DFT results

Compound, Space group, Method, Remark, Highest polar longitudinal optical phonon frequency [cm⁻¹]
Na(CH4ON2)Cl·H2O, C2, r2SCAN and r2SCAN+rVV10, -, 3615
B6MnO18Sr6Y, P-1, r2SCAN+U and HSE06, -, 1364
TaNbVO6, P-31c, r2SCAN+U and HSE06, -, 782
La4O12Zr3, P1, r2SCAN, -, 688
K4Nb2O23Si8, P-1, r2SCAN, -, 1209
omeiite (OsAs2), Pnnm, r2SCAN, -, 288
AlLaO3, I4/mcm, r2SCAN, has imaginary modes, 729
La2Mn2O7, Fd-3m, r2SCAN+U and HSE06, -, 620